Q: What does DFT (PBEsol) give for AuBa3 in R-3m?
A: The elastic Debye temperature is 95.24 K.

Q: What does DFT (PBEsol) give for SnCo2Zr2 in Cmmm?
A: The elastic Debye temperature is 320.9 K.

Q: What does DFT (PBEsol) give for Sc8Si4Te3Se in R-3m?
A: The elastic Debye temperature is 360.8 K.

Task: estimate the GAM result for Ca2PoTe in P4/mmm.
Answer: elastic Debye temperature 199.0 K

Task: estimate the DFT (PBEsol) result for CoRu2Sc3 in Cmmm.
Answer: elastic Debye temperature 397.9 K

Task: estimate the PET-OMat-S (machine-learned potential) result for YErNi6Si4 in P6/mmm (remark: not the ground state).
Answer: elastic Debye temperature 448.6 K

Task: estimate the MACE-MPA-0 (machine-learned potential) result for Al5Ir3Co2 in C2/m.
Answer: elastic Debye temperature 447.6 K

Q: What does PET-OMat-S (machine-learned potential) give for CaMg5Zn2 in Immm (remark: doubtful: it relaxed to a cell whose proportions differ from the given one's by over 8%)?
A: The elastic Debye temperature is 300.3 K.

Q: What does DFT (PBEsol) give for AlIn2As2Sb in Cm?
A: The elastic Debye temperature is 250.1 K.

Q: What does DFT (PBEsol) give for In2Rb2As2O in C2/m?
A: The elastic Debye temperature is 207.0 K.

Q: What does PET-OMat-S (machine-learned potential) give for Al2Ru3CoNb4 in C2?
A: The elastic Debye temperature is 288.9 K.

Q: What does DFT (PBEsol) give for Au2CaBa in P4/mmm?
A: The elastic Debye temperature is 166.4 K.

Q: What does DFT (r2SCAN) give for Zn2CuTa in Cmmm?
A: The elastic Debye temperature is 340.6 K.

Q: What does DFT (r2SCAN) give for K4Ag2Au2Se3S in Imm2?
A: The elastic Debye temperature is 199.5 K.

Task: estimate the DFT (PBEsol) result for ZrSc3 in Pmmn.
Answer: elastic Debye temperature 350.9 K

Task: estimate the DFT (PBEsol) result for NiCdF4 in Cmmm.
Answer: elastic Debye temperature 321.5 K

Task: estimate the DFT (PBEsol) result for cobalt monoboride in Cmcm.
Answer: elastic Debye temperature 767.8 K
In experiments on CoB (Pnma), the Debye temperature is 696 K (calorimetric, low-temperature specific heat).

Q: What does PET-OMat-S (machine-learned potential) give for ZnAuSr in Pnma?
A: The elastic Debye temperature is 166.9 K.

Task: estimate the DFT (PBEsol) result for PtIrGe2 in P21/m.
Answer: elastic Debye temperature 316.7 K

Q: What does DFT (PBEsol) give for Na3Ba3PBi2 in P-62m?
A: The elastic Debye temperature is 193.9 K.

Q: What does DFT (PBEsol) give for Bi2Ir in C2/m?
A: The elastic Debye temperature is 127.8 K.

Q: What does DFT (PBEsol) give for ZnPb3STe3 in Amm2?
A: The elastic Debye temperature is 161.6 K.

Q: What does DFT (PBEsol) give for Zr2Hf5N2 in C2/m?
A: The elastic Debye temperature is 296.9 K.

Task: estimate the SevenNet-l3i5 (machine-learned potential) result for Al8RhRu3 in Immm.
Answer: elastic Debye temperature 323.8 K

Task: estimate the DFT (PBEsol) result for NbRb3S2Te2 in Fmm2.
Answer: elastic Debye temperature 119.7 K

Task: estimate the DFT (PBEsol) result for SrCaGe in P4/nmm.
Answer: elastic Debye temperature 246.0 K

Task: estimate the PET-OMAD-S (machine-learned potential) result for Al5P2AsSb2 in Imm2.
Answer: elastic Debye temperature 359.6 K

Q: What does EAM (force field) give for Al2CoPt6 in Fmmm?
A: The elastic Debye temperature is 277.8 K.

Q: What does DFT (r2SCAN) give for Sn2CoCu4S7 in C2 (remark: not the ground state)?
A: The elastic Debye temperature is 320.2 K.

Q: What does PET-MAD-S 1.6 (machine-learned potential) give for TaHf3SiC in Aem2?
A: The elastic Debye temperature is 369.7 K.

Q: What does PET-OMAD-S (machine-learned potential) give for Sc2Pt11AuIn2 in I4/mmm?
A: The elastic Debye temperature is 278.1 K.

Q: What does hybrid DFT (HSE06) give for InAlCdO4 in Imma?
A: The elastic Debye temperature is 469.8 K.